First-principles data

Bi₂CN₁₇ [P1], well-separated dopants; DFT (LDA); total magnetization of the cell: 2 Bohr magnetons; maximum spin magnetic moment on a single atom: 0.305 Bohr magnetons
Au5Cu [P4/mmm]; DFT (r2SCAN); a-axis length: 2.881 Å; lattice parameter c: 11.95 Å; density ρ: 17.55 g/cm^3; average nearest-neighbor distance ⟨dNN⟩: 2.780 Å; minimum interatomic distance: 2.678 Å